1. trigonal B4P2NSb (#156): HSE computed energy band gap 0.00 eV
2. stannite-type Cu2HgSnTe4, under uniaxial strain of +2.4% in the [001] direction, other dimensions fixed: r²SCAN computed energy band gap 0.00 eV
3. SeO2Cl2 (Fdd2), at 8 GPa: HSE06+D3 conduction-band effective mass 0.59 mₑ
4. tetragonal BaLiSeF (#129): DD-PBE0 computed energy band gap 4.76 eV
5. orthorhombic Al2STe2 (#44): DFT-LDA conduction-band effective mass 0.36 mₑ
6. Sr3Ta2O8 (R-3m): r²SCAN conduction-band effective mass 0.44 mₑ
7. hexagonal MgNi6As4 (#187): HSE computed energy band gap 0.00 eV
8. ZrSnS2Se2, atomically thin sheet, under an in-plane biaxial strain of -0.5%: r2SCAN+rVV10 (remark: doubtful) EA 6.27 eV
9. CdZn2O3 (P3m1), +1.5% biaxial strain in the (10-10) plane: MACE-MPA-0 (machine-learned potential) V/N 14.0 A^3/atom
10. trigonal Ba2Cl3Br (#164): r²SCAN computed minimum direct band gap 4.263 eV
11. trirutile Ta2VO6, (001) biaxial strain, ε = +2%: r²SCAN (remark: not the ground state) strain along the (001) plane normal -1.343 %
12. Ba3Zn2Pb2Ge2 (Cm), on the lattice of Ba3Zn2Sn2Pb2: r²SCAN computed energy band gap 0.00 eV